Computed values

Mg-substituted wurtzite Al0.67Sc0.33N, 12.5% on cation sites, with 4.17% of N sites vacant to compensate, no applied stress, one SQS realization with cell contents Al26Sc16Mg6N46 by r2SCAN+rVV10 (remark: this method missed its lab check) → high-frequency relative permittivity ε_∞ perpendicular to c 5.06, electronic contribution-only relative permittivity ε_∞,33, 3 ∥ c 5.45
4-atom Cu cluster on TiN(111), with a full layer of O in the places of the next N, and H on one O in three, lowest-energy 3D or upright configuration by r2SCAN+rVV10 (remark: an idealized termination) → shortest Cu-Cu bond length in the cluster 2.25 angstrom, nearest-neighbor distance to a surface O atom 1.86 angstrom, cluster net charge from Bader analysis 0.69 e, cluster-projected net spin moment, Hirshfeld scheme 0.7 Bohr magnetons, E_adh (vs. isolated cluster at its as-adsorbed geometry, positive if bound) 3.00 eV
V_O–N complex near the a-SiO2/a-InGaZnO4 interface, d_int = 1.3 Å (in a-InGaZnO4, from interface #1) by HSE06 (remark: one site in one model; the glass itself may hold the carrier; the passivant doesn't stay bonded at the defect; includes a wider rearrangement of the stack; this method missed its lab check) → E(+3/0) − E_V, with E_V of amorphous InGaZnO4 1.68 eV
gas-phase ligand exchange Co(acac)2 + BH3 → CoH(acac) + BH2OC(CH3)(CHC(CH3)(O)), acac: acetylacetonate by ωB97X-D3(BJ) → internuclear separation of the reacting Co–O bond in the first reactant 1.95 angstrom, MBO(Co–O) for the reacting bond in the first reactant 0.97, Co partial charge in the first reactant (Hirshfeld scheme) 0.43 e, d(B–H) of the reacting bond in the second reactant 1.20 angstrom, Mayer bond order of the second reactant's reacting boron–hydrogen bond 0.98, boron partial charge in reactant 2 (Hirshfeld scheme) 0.18 e
an α-In2Se3-type monolayer of In2Se3, at +4% biaxial strain, in a form with sixfold metals and the middle anion centred (AbCaB), on the polar form's lattice by HSE06 on r2SCAN+rVV10 geometries (remark: not checked against measurements) → relative energy with respect to the polar structure 374.31 meV per 5-atom cell
reaction of OH⁻ with Si(OSiH3)(GeH3)2-GeH3 in water, breaking the Si–Ge bond (cluster model of native-oxide-covered SiGe), 3 additional explicit water molecules, 1 M etchant, associative mechanism by ωB97M-V/SMD//B3LYP-D4 (remark: this method missed its lab check; rough, as its top isn't a saddle; ωB97M-V's barriers for Ge and SiGe are far above those from measured etch rates) → gas-phase electronic contribution to ΔG‡ at 25 °C -34.9 kJ mol⁻¹, continuum solvation component of the Gibbs free energy barrier at 25 °C 6.0 kJ mol⁻¹, zero-point vibrational energy (ZPVE) contribution to the Gibbs energy of activation at 25 °C 9.2 kJ mol⁻¹, thermal enthalpy component of the free energy barrier at 25 °C 1.1 kJ mol⁻¹, -TΔS term in the Gibbs free energy barrier at 25 °C 53.1 kJ mol⁻¹
electron attachment to an isolated VO2(OH) molecule with dissociation into neutral VO2 and the OH⁻ anion by r2SCAN-D4//ωB97X-D3(BJ) (remark: not checked against measurements) → thermochemical threshold at 0 K 3.12 eV
5-coordinated surface site of GaF3 (01-12), reaction Ga* + F* + Hhfac(g) → Ga(hfac)* + HF(g) at a top Ga atom (originally bonded to 5 F), cell area 2.01 nm² by rev-vdW-DF2//r2SCAN+rVV10 (remark: not checked against measurements) → ligand-uptake reaction energy -0.60 eV
reaction CoCp(CO)2* + H* → Co(CO)2* + CpH* on Al/Co-terminated CoAl(110) by harmonic transition-state theory on optB88-vdW//rev-vdW-DF2 (remark: the same calculation in rev-vdW-DF2 missed its lab check on barriers; only an estimate, as no saddle converged) → log10(k_rev/s⁻¹) at 300 °C, per site at unit coverages 6.4
bare (110) face of tungsten, methanesulfonic acid adsorbed, supercell area of 1.13 nm² by transition-state theory on optB88-vdW//r2SCAN+rVV10 (remark: not checked against measurements; a lower, reacted state exists) → Arrhenius E_des for intact molecular desorption at 250 °C 1.03 eV, log10 of the rate coefficient for molecular desorption in s⁻¹ at 150 °C 5.0, log10 of the rate coefficient for molecular desorption in s⁻¹ at 250 °C 7.3, log10 of the rate coefficient for molecular desorption in s⁻¹ at 350 °C 8.9, log10 of the rate coefficient for molecular desorption in s⁻¹ at 450 °C 10.0
gas-phase DEA pathway of Nb(OH)3 with Nb(OH)2⁻ as the ionic fragment and OH as the neutral fragment by ωB97M-V//ωB97X-D3(BJ) (remark: not checked against measurements; a ground state's spin is unsure) → thermochemical threshold at 0 K 4.11 eV
aqueous PO(OH)2-OSi(OH)3, before any attack on the bond shown by the dash by B3LYP-D4/C-PCM → internuclear distance of the scissile P–O bond to the leaving group 1.571 angstrom